Calculated properties

A complex of a native carbon interstitial and oxygen in an interstitial position in 4H-SiC (4H polytype, charge -1, spin 1/2, about Cs symmetry, nucleus: C with 1 C at 1.41 Å and 2 Si at 1.76 to 1.82 Å, part of the defect and with the most spin) was studied in r²SCAN on HSE06 geometries (remark: in a test radical the isotropic part was over 25% off the all-electron value), where its isotropic ¹³C hyperfine coupling a equals 82.9 MHz and its axial ¹³C hyperfine coupling b (A∥ = a + 2b) equals 56.3 MHz.